* orthorhombic ditellurium chloride [Cmcm]: r2SCAN+D4 with independent particles and HSE06's gap polarization anisotropy of the absorption onset 0.08 eV
* cubic lithium hexahydridoplatinate(IV) [Fm-3m]: G₀W₀@r2SCAN (with r2SCAN's spin-orbit coupling added) calculated minimum direct band gap (G0W0+SOC) 6.46 eV, calculated G₀W₀+SOC gap difference Eg(direct) − Eg(fundamental) 1.53 eV
* monoclinic K2MnBr2F4 [C2/m]: r2SCAN+U total magnetic moment per atom 0.00 μ_B/atom
* AcBiO2Se [Cm]: r2SCANh formation energy from the elements -2.21 eV per atom
* α-B2O3 [P3121]: DD-r2SCANH calculated band-gap energy 11.07 eV; vs experiment: band gap = 9.0 eV (α, hexagonal)
* cubic La2MgTl [Fm-3m]: r2SCAN meta-GGA E_compound − E_competing phases 32 meV atom⁻¹, DOS(EF) 0.99 per eV per atom
* orthorhombic MgZnSbN3 [Cmc2_1]: HSE06 hybrid DFT calculated minimum vertical gap between the valence and conduction bands 1.71 eV
* tetragonal Na2CdO2 [I4/mmm], carriers: electrons: PBEsol, with HSE06's band energies μn from full matrix elements, maximum over axes 88 cm2/V·s, basal-plane electron mobility (tetragonal, trigonal or hexagonal crystal) 41 cm2/V·s, electron mobility along [001] (tetragonal) or [0001] (trigonal or hexagonal) 88 cm2/V·s, weighted electron mobility μ(m*_DOS/me)^(3/2) 26 cm2/V·s, τm (electrons) 18 fs, magnitude of the Seebeck coefficient at an electron concentration of 10¹⁸ cm⁻³ in that model 380 μV K⁻¹
* cubic LiLaPd2 [Fm-3m]: DFT (PBEsol) volume per atom 19.7 Å³/atom
* monoclinic SiB3N3H4 [C2]: HSE06 hybrid DFT calculated minimum vertical gap between the valence and conduction bands 5.91 eV
* orthorhombic TaWSi4 [Cmmm]: r2SCAN, from the optical spectrum Drude plasma energy ħω_p 4.43 eV
* K3V(O2)4 [I-42m]: r2SCAN meta-GGA high-frequency dielectric constant ε∞ 2.80, minimum optical phonon frequency at q = 0 52 cm⁻¹, highest optical phonon frequency for q → 0 including the nonanalytic term 965 cm⁻¹, mean polar phonon frequency 69 cm⁻¹